First-principles data

At the HSE06-D3(BJ)//r2SCAN+rVV10 level, the etch step ClF3(g) → ClF2 (near the surface, with no covalent bond to it) + F (on 1 Se), where the ClF2 is held as an anion (ClF3 breaking its Cl-F bond) on monolayer WSe2 (1.51 nm² surface cell) (remark: not checked against measurements; its electronic state is in doubt) shows an activation barrier (from the adsorbed state) of 0.45 eV, a transition-state energy (relative to the separated reactants) of 0.09 eV and a reverse barrier of 0.68 eV.
At the r2SCAN meta-GGA level, F on O's site next to Sr on Hf's site in HfO2 (Pca21) (in its lowest form at each charge) (remark: not checked against measurements) shows a transition level above valence band (-1/-3) of 4.93 eV, a pressure coefficient of the transition level's height above the valence band (-1/-3) of 10 meV/GPa and a pressure coefficient of the transition level's depth below the conduction band (-1/-3) of 2 meV/GPa.
At the r2SCAN ΔSCF on r2SCAN+rVV10 geometries level, a Cl atom (bonded to Ti; Cl-Ti 2.24 Å) of intact adsorbed TiCl4 on bare a-Al2O3 (surface concentration Γ = 0.90 nm⁻²) (remark: not checked against measurements; one small patch, and a learned potential made the glass; at best metastable, as a reacted form is lower) shows a core-level Cl 2p3/2 binding-energy shift (relative to Cl bonded to Ti in gaseous TiCl4) of -1.29 eV, an initial-state part of the Cl 2p3/2 shift (relative to Cl bonded to Ti in gaseous TiCl4) of -0.30 eV and a final-state (screening) part of the Cl 2p3/2 shift (relative to Cl bonded to Ti in gaseous TiCl4) of -0.99 eV.
According to r2SCAN ΔSCF on r2SCAN+rVV10 geometries, an N atom (bonded to 2 H and C, and to Ti of the surface) of intact adsorbed MeNH2 on bare C54-TiSi2(001) (coverage 0.64 per nm²) (remark: not checked against measurements; the thin slab distorts; the surface is metastable, as it has a lower form) has a core-level N 1s binding-energy shift (relative to N bonded to 2 H and C in gaseous MeNH2, after adding the adsorbate-free surface's work function) of -0.67 eV, an initial-state part of the N 1s shift (relative to N bonded to 2 H and C in gaseous MeNH2, after adding the adsorbate-free surface's work function) of 2.16 eV and a final-state (screening) part of the N 1s shift (relative to N bonded to 2 H and C in gaseous MeNH2, after adding the adsorbate-free surface's work function) of -2.83 eV.
At the transition-state theory on HSE06-D3(BJ)//r2SCAN+rVV10 level, the reaction SiF4(g) → SiF3* + F* (dissociative adsorption) at the two atoms of one dimer (bare Si and bare Si) on otherwise H-covered 3C-SiC(001)-2×1 (1.52 nm² cell) (remark: r2SCAN+rVV10 missed its lab check on barriers) shows a log10 of the rate of crossing the barrier in s⁻¹ (from the gas at 1 Torr, per free site, 1100 °C) of 3.0, a log10 of the rate of crossing the barrier in s⁻¹ (from the gas at 1 Torr, per free site, 1350 °C) of 3.0 and a log10 of the rate of crossing the barrier in s⁻¹ (from the gas at 1 Torr, per free site, 1600 °C) of 3.0.
According to HSE06 on r2SCAN geometries, an O atom (bonded to 3 Ga; 3.00 Å from the defect) at interstitial H (charge +1; as a hydroxyl; nearest metals Ga at 2.4 Å, Ga at 2.4 Å, Ga at 2.8 Å, Ga at 3.0 Å and Ga at 3.1 Å) in amorphous oxide of Ga and Zn in the atomic ratio 5:1 (remark: such values missed their lab check; a learned potential made the glass) has a quadrupole coupling C_Q of ¹⁷O of 4.22 MHz.
According to r2SCAN meta-GGA, an Al_Zn-Ag_Zn pair in zinc blende ZnS (global-minimum configuration found for each charge state) (remark: not checked against measurements) has a relaxation volume (charge 0) of 7.9 Å³, a slope of the formation energy with tensile biaxial strain in the (001) plane (charge 0, minimum over orientations) of -35 meV/%, a slope of the formation energy with tensile biaxial strain in the (001) plane (charge 0, maximum over orientations) of -29 meV/%, a slope of the formation energy with tensile strain under uniaxial stress along [110] (charge 0, minimum over orientations) of -19 meV/% and a slope of the formation energy with tensile strain under uniaxial stress along [110] (charge 0, maximum over orientations) of -14 meV/%.
At the HSE06 hybrid DFT level, O on As's site next to Te on As's site in zinc-blende GaAs (F-43m) (charge +1, spin 1/2, about C1 symmetry, nucleus: Ga with 1 O at 1.97 Å, 2 As at 2.44 to 2.48 Å and 1 Te at 2.74 Å, 3.84 Å from the atom with the most spin) (remark: this charge is never the stable one) shows a net spin on the atom (in its Voronoi cell) of 0.033 electrons, a net s spin on the atom (in its PAW sphere) of 0.008 electrons, a net p spin on the atom (in its PAW sphere) of 0.009 electrons and a net d spin on the atom (in its PAW sphere) of 0.001 electrons.
At the HSE06 on r2SCAN geometries level, an O atom (bonded to 1 Ga and 2 Zn; 3.93 Å from the defect) at interstitial H (charge +1; as a hydroxyl; nearest metals Ga at 2.4 Å, Zn at 2.5 Å, Zn at 2.5 Å, Zn at 2.7 Å and Zn at 2.7 Å) in amorphous oxide of Ga and Zn in the atomic ratio 1:2 (remark: such values missed their lab check; a learned potential made the glass; includes a lasting rearrangement of the glass) shows a quadrupole coupling C_Q of ¹⁷O of 5.48 MHz.
At the vdW-DF2 level, adsorbed N2H4 on bare Al(111) (molecularly adsorbed at 0.91 per nm²) (remark: the same calculation in r2SCAN+rVV10 missed its lab check) shows an adsorption energy (negative if bound) of -0.59 eV.
According to DD-RSH-CAM, Hf_Al in cubic ordered Ga0.75Al0.25P (P-43m, No. 215) (chemically ordered alloy) (remark: this method missed its lab check on levels) has a zero phonon line (hole capture at charge 0) of 1.77 eV, a relaxation energy (hole capture at charge 0) of 0.09 eV, an emission peak if radiative (hole capture at charge 0) of 1.68 eV and an emission width at 300 K (hole capture at charge 0) of 0.16 eV.
According to r2SCAN meta-GGA, interstitial P diffusion in orthorhombic iridium monosilicide (Pnma, No. 62) (stable site: P on an Si site with the Si kicked out, topmost saddle for [010] hopping, P surrounded by 5 Ir and 3 Si, host Si pushed off-site) has a Bader charge of P of -0.25 e and a Bader volume of P of 13.1 Å³.
At the DFT (PBEsol) level, diffusion of the In_C-Va_C complex in cubic carbon (Fd-3m, No. 227) (path: the lowest for long-range travel, charge -2) (remark: depends on the cell's size; the same calculation in r2SCAN missed its lab check) shows a lowest principal value of the saddle's elastic dipole less the ground state's orientation average (positive if it expands the crystal) of -22.1 eV, a middle principal value of the saddle's elastic dipole less the ground state's orientation average (positive if it expands the crystal) of 23.7 eV and a highest principal value of the saddle's elastic dipole less the ground state's orientation average (positive if it expands the crystal) of 49.2 eV.
At the ωB97X-D3(BJ) level, an intermediate of the gas-phase oxidative addition MoHCp(CO)2 + CH4 → MoH2(CH3)Cp(CO)2 (singlet, with both the old and the new bonds, off the path) shows an entropy at 298 K and 1 bar relative to the separated reactants of -127.4 J/(mol K) and a total Hirshfeld charge on the first reactant's atoms of -0.07 e.
At the G0W0@ωB97X-D3(BJ)//ωB97X-D3(BJ) level, gaseous AlCl3(NMe3) (name: trichloro(trimethylamine)aluminium) (remark: not checked against measurements) shows a binding energy of occupied level 8 (counted from the highest, with levels of like energy grouped) of 14.6 eV, a binding energy of occupied level 9 (counted from the highest, with levels of like energy grouped) of 14.7 eV, a binding energy of occupied level 10 (counted from the highest, with levels of like energy grouped) of 15.6 eV, a binding energy of occupied level 11 (counted from the highest, with levels of like energy grouped) of 17.4 eV, a binding energy of occupied level 12 (counted from the highest, with levels of like energy grouped) of 18.2 eV and a binding energy of occupied level 13 (counted from the highest, with levels of like energy grouped) of 21.5 eV.
According to transition-state theory on ωB97M-V//r2SCAN+rVV10, the reaction H* + H* → H2(g) (recombinative desorption) at two bonded surface atoms (Ga-H and Sb-H) on otherwise clean GaSb(110) (1.58 nm² cell) (remark: r2SCAN+rVV10 missed its lab check on barriers) has a log10 of the rate constant of crossing the barrier in s⁻¹ (400 °C) of 2.9, a log10 of the rate constant of crossing the barrier in s⁻¹ (550 °C) of 4.8 and a log10 of the rate constant of crossing the barrier in s⁻¹ (700 °C) of 6.1.